Computed values

SevenNet-l3i5 (machine-learned potential) predicts that Ba4OSe3 (R-3m) has an elastic constant C44 of 20.35 GPa, a Poisson's ratio (Hill average) of 0.394, a longitudinal speed of sound in a polycrystal of 3.023 km/s, a transverse speed of sound in a polycrystal of 1.267 km/s and an elastic Debye temperature of 133.1 K. vdW-DF-cx gives PbTiF₆ (No. 225) an elastic constant C44 of 0.38 GPa and a Poisson's ratio (Hill average) of 0.387. PET-OMAD-S (machine-learned potential) gives SrPd2GeP (I4mm) an elastic constant C44 of 53.53 GPa, a Poisson's ratio (Hill average) of 0.298, a longitudinal speed of sound in a polycrystal of 4.610 km/s, a transverse speed of sound in a polycrystal of 2.473 km/s and an elastic Debye temperature of 312.5 K. PET-OMat-S (machine-learned potential) predicts that Pd₄AgAl₅ (No. 123) has an elastic constant C44 of 67.42 GPa, a Poisson's ratio (Hill average) of 0.357, a longitudinal speed of sound in a polycrystal of 5.029 km/s, a transverse speed of sound in a polycrystal of 2.369 km/s and an elastic Debye temperature of 322.2 K. MACE-MPA-0 (machine-learned potential) gives K2TiWN4 (I-4) an elastic constant C44 of 18.40 GPa, a Poisson's ratio (Hill average) of 0.318, a longitudinal speed of sound in a polycrystal of 4.118 km/s, a transverse speed of sound in a polycrystal of 2.129 km/s and an elastic Debye temperature of 270.8 K. SevenNet-l3i5 (machine-learned potential) gives HgZn₃S₂Te₂ (No. 156) an elastic constant C44 of 12.76 GPa, a Poisson's ratio (Hill average) of 0.365, a longitudinal speed of sound in a polycrystal of 3.385 km/s, a transverse speed of sound in a polycrystal of 1.563 km/s and an elastic Debye temperature of 175.7 K. MACE-MPA-0 (machine-learned potential) gives Hf₄AgC₂S (No. 187) an elastic constant C44 of 68.67 GPa, a Poisson's ratio (Hill average) of 0.277, a longitudinal speed of sound in a polycrystal of 4.651 km/s, a transverse speed of sound in a polycrystal of 2.584 km/s and an elastic Debye temperature of 340.2 K. MACE-MPA-0 (machine-learned potential) predicts that WZnAl₂ (No. 139) has an elastic constant C44 of 111.1 GPa, a Poisson's ratio (Hill average) of 0.325, a longitudinal speed of sound in a polycrystal of 5.094 km/s, a transverse speed of sound in a polycrystal of 2.595 km/s and an elastic Debye temperature of 356.6 K. PET-OMAD-S (machine-learned potential) predicts that KIrTe₂ (No. 164) has an elastic constant C44 of 22.39 GPa, a Poisson's ratio (Hill average) of 0.268, a longitudinal speed of sound in a polycrystal of 3.403 km/s, a transverse speed of sound in a polycrystal of 1.917 km/s and an elastic Debye temperature of 209.9 K. HSE06 hybrid DFT gives ScHfIrCu (No. 216) an elastic constant C44 of 70.55 GPa, a Poisson's ratio (Hill average) of 0.338, a longitudinal speed of sound in a polycrystal of 4.472 km/s, a transverse speed of sound in a polycrystal of 2.213 km/s and an elastic Debye temperature of 287.3 K. PET-OMAD-S (machine-learned potential) gives SnGeC₄ (No. 156) an elastic constant C44 of 14.00 GPa and a Poisson's ratio (Hill average) of 0.357. MACE-MPA-0 (machine-learned potential) gives Ca₂Co₃Ag (No. 166) an elastic constant C44 of 31.72 GPa, a Poisson's ratio (Hill average) of 0.303, a longitudinal speed of sound in a polycrystal of 4.519 km/s, a transverse speed of sound in a polycrystal of 2.400 km/s and an elastic Debye temperature of 308.6 K.